DFT results

* the gas-phase ion-pair formation e⁻ + Hf(GeH3)Cl3 → Hf(GeH3)Cl2⁺ + Cl⁻ + e⁻: r²SCAN-D4//ωB97X-D3(BJ) (remark: not checked against measurements) minimum energy thermochemically required for the reaction at 0 K 9.24 eV
* gas-phase ion-pair formation e⁻ + SnMe3Et → SnMe2Et⁺ + CH3⁻ + e⁻: ωB97M-V//ωB97X-D3(BJ) (remark: not checked against measurements) minimum energy thermochemically required for the reaction at 0 K 9.17 eV
* gas-phase ion-pair formation e⁻ + 4-MeC6H4NH2 → C7H7⁺ (SMILES Cc1cc[c]cc1) + NH2⁻ + e⁻, parent molecule: 4-methylaniline: PBE0-D3(BJ)//ωB97X-D3(BJ) (remark: not checked against measurements) minimum energy thermochemically required for the reaction at 0 K 11.98 eV
* reaction CCl3Br(g) + e⁻ → CCl2Br⁻(g) + Cl(g): PBE0-D3(BJ)//ωB97X-D3(BJ) (remark: not checked against measurements) minimum energy thermochemically required for the reaction at 0 K 0.84 eV
* gas-phase dissociative ionization e⁻ + RuCp(SiH3)(CO) → RuCp(CO)⁺ + SiH3 + 2 e⁻: PBE0-D3(BJ)//ωB97X-D3(BJ) (remark: not checked against measurements) minimum energy thermochemically required for the reaction at 0 K 9.90 eV
* the gas-phase dissociative ionization e⁻ + CoCp(PH3) → Co(PH3) + Cp⁺ + 2 e⁻: ωB97M-V//ωB97X-D3(BJ) (remark: not checked against measurements; a ground state's spin is unsure) minimum energy thermochemically required for the reaction at 0 K 12.27 eV
* gas-phase reaction e + C2H5I → C2H5 + I⁺ + 2e, parent molecule: iodoethane: CCSD(T)//ωB97X-D3(BJ) minimum energy thermochemically required for the reaction at 0 K 12.57 eV
* gas-phase dissociative ionization e⁻ + tBuNHNH2 → tBu⁺ + N2H3 + 2 e⁻, parent molecule: tert-butylhydrazine: CCSD(T)//ωB97X-D3(BJ) minimum energy thermochemically required for the reaction at 0 K 9.62 eV
* gas-phase dissociative electron attachment e⁻ + Ga(CH2tBu)Cl2 → Ga(CH2tBu)Cl⁻ + Cl: r²SCAN-D4//ωB97X-D3(BJ) (remark: not checked against measurements) minimum energy thermochemically required for the reaction at 0 K 2.54 eV
* gas-phase dissociative electron attachment e⁻ + Zn(OH)(acac) → Zn(OH) + acac⁻, acac: acetylacetonato: r²SCAN-D4//ωB97X-D3(BJ) (remark: not checked against measurements) minimum energy thermochemically required for the reaction at 0 K 1.30 eV
* gas-phase EI fragmentation MoCl3(NH2) + e⁻ → [MoCl2(NH2)]⁺ + Cl + 2e⁻: r²SCAN-D4//ωB97X-D3(BJ) (remark: not checked against measurements) minimum energy thermochemically required for the reaction at 0 K 11.66 eV
* gas-phase dissociative ionization e⁻ + ZrCl3(StBu) → ZrCl3⁺ + StBu + 2 e⁻: B2GP-PLYP-D3(BJ)//ωB97X-D3(BJ) (remark: not checked against measurements) minimum energy thermochemically required for the reaction at 0 K 11.62 eV
* reaction CdBr2(g) + e⁻ → CdBr⁺(g) + Br⁻(g) + e⁻: r²SCAN-D4//ωB97X-D3(BJ) (remark: not checked against measurements) minimum energy thermochemically required for the reaction at 0 K 8.65 eV
* gas-phase dissociative ionization e⁻ + IrCp(CO)(OH2) → IrCp(OH2) + CO⁺ + 2 e⁻: PBE0-D3(BJ)//ωB97X-D3(BJ) (remark: not checked against measurements; a ground state's spin is unsure) minimum energy thermochemically required for the reaction at 0 K 17.01 eV
* gas-phase reaction e + Ni(CO)3(PF3) → CO⁺ + Ni(CO)2(PF3) + 2e: r²SCAN-D4//ωB97X-D3(BJ) (remark: not checked against measurements) minimum energy thermochemically required for the reaction at 0 K 15.39 eV
* the gas-phase ion-pair formation e⁻ + 2-C5F8 → CF3CCCF2⁻ + CF3⁺ + e⁻, parent molecule: octafluoro-2-pentyne: PBE0-D3(BJ)//ωB97X-D3(BJ) (remark: not checked against measurements) minimum energy thermochemically required for the reaction at 0 K 10.26 eV
* gas-phase dissociative electron attachment e⁻ + SiH(OMe)3 → Si(OMe)3⁻ + H: B2GP-PLYP-D3(BJ)//ωB97X-D3(BJ) (remark: not checked against measurements) minimum energy thermochemically required for the reaction at 0 K 2.75 eV
* gas-phase dissociative ionization e⁻ + Ru(EtCp)Me(CO) → Ru(EtCp)(CO)⁺ + CH3 + 2 e⁻: r²SCAN-D4//ωB97X-D3(BJ) (remark: not checked against measurements) minimum energy thermochemically required for the reaction at 0 K 8.77 eV
* gas-phase reaction e + SiCl2(PH3) → SiCl(PH3) + Cl⁺ + 2e: CCSD(T)//ωB97X-D3(BJ) (remark: not checked against measurements) minimum energy thermochemically required for the reaction at 0 K 17.01 eV
* gas-phase dissociative ionization e⁻ + SiCpF3 → SiF3⁺ + Cp + 2 e⁻: PBE0-D3(BJ)//ωB97X-D3(BJ) (remark: not checked against measurements) minimum energy thermochemically required for the reaction at 0 K 12.59 eV
* gas-phase dissociative attachment (e + PtCl2(CO) → CO + PtCl2⁻): PBE0-D3(BJ)//ωB97X-D3(BJ) (remark: not checked against measurements) minimum energy thermochemically required for the reaction at 0 K -1.67 eV
* the gas-phase ion-pair formation e⁻ + RuCpH(CO)2 → RuCp(CO)2⁺ + H⁻ + e⁻: r²SCAN-D4//ωB97X-D3(BJ) (remark: not checked against measurements) minimum energy thermochemically required for the reaction at 0 K 9.50 eV
* gas-phase dissociative ionization e⁻ + InMe2(OH) → InMe(OH)⁺ + CH3 + 2 e⁻: CCSD(T)//ωB97X-D3(BJ) (remark: not checked against measurements) minimum energy thermochemically required for the reaction at 0 K 9.34 eV
* gas-phase dissociative ionization e⁻ + AsH2(NHtBu) → AsH(NHtBu)⁺ + H + 2 e⁻: CCSD(T)//ωB97X-D3(BJ) (remark: not checked against measurements) minimum energy thermochemically required for the reaction at 0 K 9.53 eV
* the gas-phase dissociative ionization e⁻ + SiH2Ph → SiH2⁺ + Ph + 2 e⁻: PBE0-D3(BJ)//ωB97X-D3(BJ) (remark: not checked against measurements) minimum energy thermochemically required for the reaction at 0 K 12.33 eV
* the gas-phase dissociative electron attachment e⁻ + WFCl → WF + Cl⁻: r²SCAN-D4//ωB97X-D3(BJ) (remark: not checked against measurements; includes a large, rough spin-orbit shift; a ground state's spin is unsure) minimum energy thermochemically required for the reaction at 0 K 0.91 eV
* dissociative electron attachment to gas-phase SiH producing Si⁻ and H: PBE0-D3(BJ)//ωB97X-D3(BJ) (remark: not checked against measurements) minimum energy thermochemically required for the reaction at 0 K 1.53 eV
* the gas-phase dissociative electron attachment e⁻ + Ge(NMe2)3 → Ge(NMe2)2 + NMe2⁻: ωB97M-V//ωB97X-D3(BJ) (remark: not checked against measurements) minimum energy thermochemically required for the reaction at 0 K 0.53 eV
* gas-phase dissociative electron attachment e⁻ + Ru(dmbd)(CO) → Ru(dmbd)⁻ + CO, dmbd: 2,3-dimethylbutadiene: r²SCAN-D4//ωB97X-D3(BJ) (remark: not checked against measurements) minimum energy thermochemically required for the reaction at 0 K 2.17 eV
* gas-phase ion-pair formation e⁻ + Zn(OiPr)2 → Zn(OiPr)⁻ + OiPr⁺ (rearranged) + e⁻: PBE0-D3(BJ)//ωB97X-D3(BJ) (remark: not checked against measurements) minimum energy thermochemically required for the reaction at 0 K 7.49 eV
* the gas-phase dissociative electron attachment e⁻ + AlH2(NHtBu) → AlH(NHtBu)⁻ + H: ωB97M-V//ωB97X-D3(BJ) (remark: not checked against measurements) minimum energy thermochemically required for the reaction at 0 K 2.61 eV
* gas-phase dissociative ionization e⁻ + SnMe3(OH) → SnMe3⁺ + OH + 2 e⁻: r²SCAN-D4//ωB97X-D3(BJ) (remark: not checked against measurements) minimum energy thermochemically required for the reaction at 0 K 10.34 eV